Ag8Ga (I4/mmm, tetragonal), neutral Ga-on-Ag antisite (GaAg) (next to 10 Ag and 2 Ga), Ga-rich limit, 27-atom supercell; r²SCAN-L (remark: doubtful: it includes the strain energy of another functional's geometry); ΔEf: 0.05 eV
Ti2Sn3SSe9 (P1, triclinic), neutral Sn vacancy (VSn) (site 2 of 3), 30-atom cell, μi = μi(pure element); HSE06+D3(BJ) (remark: doubtful: it includes the strain energy of another functional's geometry); ΔEf: 3.70 eV